Simulation summary

Rh(cod)Cp adsorbed on Rh(211) precovered with 7.9 NH per nm², 1.78 nm² cell, cod: 1,5-cyclooctadiene; optB88-vdW//rev-vdW-DF2 (remark: the same calculation in rev-vdW-DF2 missed its lab check on clean surfaces; it binds differently on the clean surface); change in adsorption energy from the clean surface (positive if weaker) 1.83 eV
monoclinic zirconium oxide (space group P21/c), Y replacing Zr neighboring N replacing O (Y_Zr–N_O), lowest-energy configuration for each charge state; hybrid DFT (HSE06) (remark: not checked against measurements); relaxation volume (charge +3, Fermi level at the valence band top) 12.2 Å³; relaxation volume (charge +3, Fermi level at the conduction band bottom) 10.5 Å³
HfO2 (space group Pca21), Y on Hf's site next to Zr on Hf's site, charge +1, spin 1, about C1 symmetry, nucleus: O with 3 Hf at 2.13 to 2.27 Å and 1 O at 2.34 Å, with the most spin; r2SCAN on HSE06 geometries (remark: the electron may be partly the host's own; in a test radical the isotropic part was over 25% off the all-electron value); isotropic ¹⁷O hyperfine coupling a -39.1 MHz; axial ¹⁷O hyperfine coupling b (A∥ = a + 2b) -40.6 MHz
single H₂O (molecular or dissociated into 2 OH) in a-InGaO (In:Ga = 2:1), at a site beside a void where it rests at charge 0 as two hydroxyls, with O bonded to Ga at 2.05 Å, In at 2.15 Å, In at 2.35 Å, and O bonded to Ga at 2.10 Å, In at 2.13 Å, In at 2.23 Å, Fermi level at the conduction band minimum, against water vapour; hybrid DFT (HSE06) (remark: a learned potential made the glass; not checked against measurements, and a related check on crystals missed; without dispersion; one site in one model); formation energy (charge 0) -0.36 eV
wurtzite ZnO with Li on 8.33% of the cation sites and B on 8.33% of the cation sites, stress-free, one quasi-random Zn40Li4B4O48 cell; r2SCAN+rVV10; mean bond length of Zn 1.956 Å
bare (111)-oriented Ir, band of the C-C stretch of CH bonded to two C and Co (mixed with the bend of CH bonded to two C and Co; the higher in wavenumber of 2 such; 2 modes per cell) at the reacting site after the step CoCp(CO)2 → Co(C5H5)(CO)* + CO*, computational cell 1.0 nm² in area; rev-vdW-DF2 (remark: the product may have lower forms); mean length of the stretching bonds 1.430 Å
isolated Na adatom on the bare InAs(110) surface; transition-state theory on HSE06//r2SCAN+rVV10 with r2SCAN+rVV10's prefactor (remark: the same calculation in r2SCAN+rVV10 missed its lab check on barriers; the prefactor is assumed, and may be tenfold off); rate per path of hopping in the easiest direction (25 °C) 3.1e+06 s⁻¹; rate per path of hopping in the easiest direction (100 °C) 4.9e+07 s⁻¹; rate per path of hopping in the easiest direction (250 °C) 1.2e+09 s⁻¹; rate per path of hopping in the easiest direction (400 °C) 6.7e+09 s⁻¹
anatase-phase TiO2 (space group I41/amd) with 1.56% of the O atoms replaced by Cl (9.1×10²⁰ cm⁻³), periodic array of neutral dopants, undoped r2SCAN lattice, site symmetry m, no SOC; LAK on r2SCAN geometries (remark: not checked against measurements; another form is close in energy, and other methods may prefer it); number of free electrons per dopant 1
loss of one F atom from adsorbed Al(CH3)F to the surface, forming Al(CH3)* and F*, on Al-terminated NiAl(100); optB88-vdW//rev-vdW-DF2 (remark: the same calculation in rev-vdW-DF2 missed its lab check); activation barrier from the adsorbed reactant 0.35 eV
(111)-oriented CuO with a clean surface, reaction Cu(acnac)* + Hacnac(g) → Cu(acnac)2* + H* (on O) (acnac = 4-iminopent-2-en-2-olate) at a top Cu atom (originally bonded to 3 O), periodic surface cell, 1.39 nm² in area; HSE06-D3(BJ)//r2SCAN+rVV10 (remark: not checked against measurements; a state may be metastable; another spin state is close in energy; includes a change of distant moments; its electronic state is in doubt; r2SCAN+rVV10 distorts this crystal's cell); reaction energy of the ligand's uptake -0.90 eV
the reaction PtF6(g) + 3/2 CH3OH(g) → Pt(s) + 3/2 CO(g) + 6 HF(g); rev-vdW-DF2 (remark: this method missed its lab check, putting depositions too far uphill); electronic reaction energy -6.21 eV; reaction free energy with each gas at 1 bar (200 °C) -9.77 eV; reaction free energy with each gas at 1 bar (300 °C) -10.46 eV; reaction free energy with each gas at 1 bar (400 °C) -11.14 eV
single-silanol-terminated (101) surface of α-cristobalite SiO2 with a hydroxyl density of 4.9 nm⁻², etch step (*O)HfF3 + H2O(g) → *OH + HfF3(OH)(g) (H2O breaking the last Hf-O back bond; once the site has reacted with 2 HF; Hf in place of the reacting Si atom; the site also has a dative bond to *OH), simulation box with 1.63 nm² in-plane area; rev-vdW-DF2//r2SCAN+rVV10 (remark: not checked against measurements; the reference surface relaxed to a lower form); adsorption energy before reaction (negative if bound) -0.78 eV; reaction energy (from the separated reactants to the separated products) 1.17 eV; reaction energy (from the separated reactants to the separated products, at the best site found) 1.05 eV
O vacancy with 2 H atoms added near the interface between Si4O5N2 and Si(001), distance from interface 1 into the amorphous Si4O5N2: 1.5 Å; DFT (r2SCAN) (remark: one site in one model; this method missed its lab check); Si-H bond length (charge state 0) 1.462 Å; harmonic Si-H stretch wavenumber (charge state 0) 2314 cm-1; anharmonic Si-H stretch wavenumber (charge state 0) 2244 cm-1; harmonic Si-D stretch wavenumber (charge state 0) 1665 cm-1; anharmonic Si-D stretch wavenumber (charge state 0) 1629 cm-1
unsaturated Ga bond with As_2O back-bonds near the interface of Al2O3 on cation-terminated In0.5Ga0.5As(001), 0.5 Å into the In0.5Ga0.5As from interface 1, the upper cation-terminated (001) face of In0.5Ga0.5As against Al2O3, total charge 0, reaction: among the atoms of Ga-H + HCl, a step that breaks Cl-H and forms In-Cl, Al-O and H-H; hybrid DFT (HSE06) (remark: one path at one site in one model; a more direct path may be much lower; the H2 is bound to the site; an end point may not be fully relaxed; not checked against measurements); energy of the transition state relative to the neutral passivated site alone and HCl in the gas 0.36 eV
alpha-Al2O3 (space group R-3c), La on Al's site next to La on Al's site, charge -1, spin 1/2, about C1 symmetry; DD-PBE0 on HSE06 geometries; net spin on all the Al atoms 0.07 electrons; net spin on all the La atoms 0.56 electrons; net spin on all the O atoms 0.37 electrons
4H-SiC(000-1):H (one H per top C atom) following adsorption of 6.1 H per square nanometre, removal of one surface atom as CH4(g), periodic surface cell, 0.98 nm² in area; RPBE//r2SCAN+rVV10 (remark: not checked against measurements; a rebuilt layer, which a real surface needn't reach; an upper bound; on the hexagonally stacked one of this polytype's two terraces); removal energy (at the easiest site found, with any ligands taken from the surface) 2.55 eV
O interstitial near the amorphous ZrO2/amorphous SiO2 interface, a-ZrO2, 0.4 Å from interface 1, bonding 1 O + 1 Zr (charge +2) / 1 Si + 1 Zr (charge -2); TASK (remark: one site in one model; one charge is only metastable; the glass itself may hold the carrier; includes a wider rearrangement of the stack; not converged with the cell's size; the same calculation in HSE06 missed its lab check); transition level above valence band of amorphous ZrO2 (+2/+1) -0.35 eV
threefold-coordinated Ge with two Si and one Ge neighbours and an unpaired dangling bond, near SiO2 on relaxed Si0.5Ge0.5(001), 0.9 Å into the Si0.5Ge0.5 from interface 1, total charge 0, reaction: Ge-H + H′2 → Ge-H′ + HH′; r2SCAN+rVV10 + transition-state theory with a kT/h prefactor (remark: one path at one site in one model; HSE06 and r2SCAN have different tops; the same calculation in HSE06 missed its lab check); log10 of the zero-point-corrected forward rate per second (at 125 °C) -29.1; log10 of the zero-point-corrected forward rate per second (at 400 °C) -11.7; log10 of the zero-point-corrected reverse rate per second (at 125 °C) -29.1; log10 of the zero-point-corrected reverse rate per second (at 400 °C) -11.7
hexagonal gallium mononitride, vacant Ga site neighboring Mn replacing Ga (Va_Ga–Mn_Ga), charge -2, spin 3/2, about Cs symmetry, nucleus: Mn with 4 N at 1.72 to 1.99 Å, part of the defect and with the most spin; PBEsol on HSE06 geometries (remark: transition-metal guests' couplings missed their lab check; may be spin-contaminated; the orbital term is left out, and may be large); isotropic ⁵⁵Mn hyperfine coupling a -86.9 MHz; axial ⁵⁵Mn hyperfine coupling b (A∥ = a + 2b) -52.3 MHz
Si(100)-(2×1), with one OH and one H on each dimer, and every OH on the same side of the row, band of the N-C stretch of CH2 bonded to C and N (mixed with the C-C stretch of CH3 bonded to C; the lower in wavenumber of 2 such; one mode per cell) at the reacting site after the step O-H* + Hf(NEtMe)4 → O-Hf(NEtMe)3* + HNEtMe, 1.2 nm² cell; r2SCAN+rVV10 (remark: the product may have lower forms); harmonic wavenumber 882 cm-1; harmonic wavenumber with D in place of H 729 cm-1
the reaction CH3CH2OH* → CH3CH2O* + H* on Mo(110) precovered with 3.6 PF3 per nm², 1.12 nm² cell; rev-vdW-DF2 (remark: not checked against measurements); reaction energy (each species adsorbed separately) -1.39 eV
F in place of N at the 180° domain wall on (21-30) in wurtzite GaN, an IDB* with a kink every 2½ cells, whose step moves those kinks, charge +2, one defect per 87 Å² of wall; HSE06 on r2SCAN+rVV10 geometries (remark: not checked against measurements; uncorrected for its images' field, which can attract the wall); barrier for the wall to step through the defect (easier direction) 0.746 eV; barrier for the wall to step through the defect (harder direction) 0.752 eV; highest overall climb for the wall to pass the defect (easier direction) 1.489 eV; highest overall climb for the wall to pass the defect (harder direction) 1.592 eV
amorphous In-Ga-Zn oxide (In:Ga:Zn = 1:2:1), O atom (bonded to 1 In, 1 Ga and 1 Zn; 2.20 Å from the defect) at interstitial H (charge +1; as a hydroxyl; nearest metals Ga at 2.5 Å, Ga at 2.5 Å, Zn at 2.9 Å, In at 3.0 Å and In at 4.0 Å); LAK on r2SCAN geometries (remark: such values missed their lab check; a learned potential made the glass; includes a lasting rearrangement of the glass); quadrupole coupling C_Q of ¹⁷O 4.26 MHz
Cu (space group Fm-3m), Mn-Cl pair (Mn on Cu's site and Cl on Cu's site), 108-site supercell, 3.74 Å apart, on lattice sites 3.57 Å apart, sharing 4 host neighbours; PBEsol on rescaled r2SCAN geometries (remark: the same calculation in r2SCAN missed its lab check on indium's pairs in Cu and Ag); binding energy (positive if they attract) -0.043 eV
N2H4 adsorbed on bare wurtzite ZnO(10-10), coverage 0.75 per nm², intact; r2SCAN+rVV10; net Bader charge on the adsorbate 0.16 e; vacuum level shift on adsorption -1.05 eV
Se-substitutional Si in freestanding ML 1T-ZrSe2; dielectric-dependent range-separated hybrid r2SCAN (remark: one charge is never the lowest in HSE06 (negative U); a charge is only barely stable; such values missed their lab check); transition level above valence band (-1/-2) 1.34 eV; transition level below conduction band (-1/-2) 0.48 eV; transition level relative to the vacuum level (-1/-2) -5.16 eV
ordered Hf0.5Zr0.5O2 (space group Pc), Cr replacing Hf (Cr_Hf), spin-polarized, total moment 1 μB at charge state +1 and 2 μB at charge state 0; HISS; mass-weighted displacement ΔQ between the charge states (+1/0) 3.40 amu^½ Å; largest displacement of an atom between the charge states (+1/0) 0.34 Å
V_O near the HfSiO4/Si(001) interface, Si(001)/a-HfSiO4, lower interface (#2), 2.9 Å into the HfSiO4, bonded to 3 Hf; DFT (r2SCAN) (remark: one site in one model; one charge is only metastable; includes a wider rearrangement of the stack; the carrier is trapped on other atoms nearby; not converged with the cell's size; a lower structure may be missing; the same calculation in HSE06 missed its lab check); transition level above valence band of Si (+2/+1) 0.83 eV
thermal ALD of CoAl on Al/Co-terminated CoAl(110) from Co(Me-amd)2, then Al(CH3)2Cl, then H2, doses: 10 Pa for 2 s then 100 Pa for 10 s then 100 Pa for 10 s, with 5 s purges, Me-amd: N,N'-dimethylacetamidinate; a mean-field microkinetic model on RPBE//rev-vdW-DF2 (worse than guessing on published processes) (remark: this model missed its lab check; the model has no sink for the precursor's carbon, so any that stays limits growth; no growth of CoAl, with solid AlN favoured; that may be false, as this functional puts deposition too far uphill); net Co growth per cycle (100 °C) 0.031 atoms/nm²
aqueous conversion of [Sc(C2H5O7P2)(H2O)4] (pentagonal bipyramidal, singlet, ligand bound by 3 phosphoryl O, protonated at alcohol O and phosphoryl O) to [Sc(C2H5O7P2)(H2O)6] (square antiprismatic, singlet, ligand bound by 2 phosphoryl O, protonated at alcohol O and phosphoryl O), balanced by liquid water; ligand, in any protonation state: 1-hydroxyethane-1,1-diphosphonate; LC-ωPBE-D3(BJ)/SMD//B3LYP-D4 with no outer waters (remark: not checked against measurements); standard Gibbs energy change at 25 °C 28.5 kJ/mol
bixbyite indium sesquioxide (space group Ia-3), Si replacing O (Si_O), q = +4, Si displaced from the lattice site on relaxation, similar to a vacancy–interstitial complex; DFT (PBEsol); distance from Si to In (the 2 nearest In among the neighbors of Si and of its starting site) 2.84 Å; stretching force constant between Si and In (the 2 nearest In among the neighbors of Si and of its starting site) 5.3 eV/Å²; distance from Si to In (the 3rd nearest In among the neighbors of Si and of its starting site) 2.86 Å; stretching force constant between Si and In (the 3rd nearest In among the neighbors of Si and of its starting site) 4.8 eV/Å²; distance from Si to In (the 4th nearest In among the neighbors of Si and of its starting site) 4.81 Å; stretching force constant between Si and In (the 4th nearest In among the neighbors of Si and of its starting site) -0.2 eV/Å²
H_i near a-SiO2 on β-Ga2O3(010), amorphous SiO2 layer, 1.6 Å away from interface 2, bonded to 1 oxygen when the charge is +1 and to 1 gallium when it is -1; hybrid DFT (HSE06) (remark: one site in one model; the H stays a proton, with its electrons on the stack's own atoms); net spin moment (charge state 0) 1 μB; length of the H atom's shortest bond, to O (charge state 0) 0.984 Å; intrinsic atomic orbital (IAO) charge of the H atom (charge state 0) 0.40 e; largest Hirshfeld spin of one atom, on Ga (charge state 0) 0.38 μB